Calculated properties

Rb2Cd2PdBr8 (C2/m) by r2SCAN+rVV10 => energy offset between the first and second valence bands 0.10 eV
KInO (C2/m) by r2SCAN+rVV10 => energy offset between the first and second valence bands 1.09 eV
LiTlPbCl4 (P21/m) by r2SCAN+rVV10 => energy offset between the first and second valence bands 0.00 eV
CdSb2 (P43212) by r2SCAN+rVV10 => energy offset between the first and second valence bands 0.00 eV
Ge3As4 (P-43m) by r2SCAN => energy offset between the first and second valence bands 0.00 eV
Rb2KAgO2 (Pnnm) by r2SCAN+rVV10 => energy offset between the first and second valence bands 0.00 eV
Cs5AsS4Cl2 (Amm2) by r2SCAN+rVV10 => energy offset between the first and second valence bands 0.00 eV
Sr3Lu4O9 (R3) by r2SCAN => energy offset between the first and second valence bands 0.01 eV
BaYCuTe3 (Cmcm) by r2SCAN+rVV10 => energy offset between the first and second valence bands 0.01 eV
PdN2O2 (R-3m) by r2SCAN+rVV10 => energy offset between the first and second valence bands 1.03 eV
K2ZnSe2 (Ibam) by r2SCAN+rVV10 => energy offset between the first and second valence bands 0.00 eV
KTl2SbBr6 (R3) by r2SCAN+rVV10 => energy offset between the first and second valence bands 0.46 eV
CsErHgS3 (Cmcm) by r2SCAN+rVV10 => energy offset between the first and second valence bands 0.05 eV
KNdSiS4 (P21) by r2SCAN+rVV10 => energy offset between the first and second valence bands 0.07 eV
C18H14N4O6Zn (P-1) by r2SCAN+rVV10 => energy offset between the first and second valence bands 0.02 eV
Na3AuS2 (R-3c) by r2SCAN => energy offset between the first and second valence bands 0.07 eV
Tl2ZrF6 (P42/mnm) by r2SCAN => energy offset between the first and second valence bands 0.28 eV
Cs2Ba(SeO3)2 (R-3m) by r2SCAN => energy offset between the first and second valence bands 0.12 eV
CsGeF5 (Imma) by r2SCAN => energy offset between the first and second valence bands 0.02 eV
Rb2Ag2MgCl6 (R-3m) by r2SCAN+rVV10 => energy offset between the first and second valence bands 0.00 eV
Sr6Y2Ga4O15 (C2) by r2SCAN => energy offset between the first and second valence bands 0.01 eV
NaInSn2Br6 (P1) by r2SCAN+rVV10 => energy offset between the first and second valence bands 0.09 eV
LiCuThSe3 (Cmcm) by r2SCAN => energy offset between the first and second valence bands 0.00 eV
CuScS2 (C2/m) by r2SCAN => energy offset between the first and second valence bands 0.18 eV